Computed values

| formula | space group | system | functional | result |
|---|---|---|---|---|
| Ba4SrAu | P21/m, No. 11 | - | r²SCAN | formation energy -0.23 eV atom⁻¹ |
| FePd9Ag2 | P4/mmm, No. 123 | gold atom occupying a silver lattice site, on 1 of 4 sublattice sites | PBEsol+DMFT | maximum PM-phase persistent d-shell moment 2.947 μ_B; largest instantaneous d-shell moment m_inst 3.042 μ_B |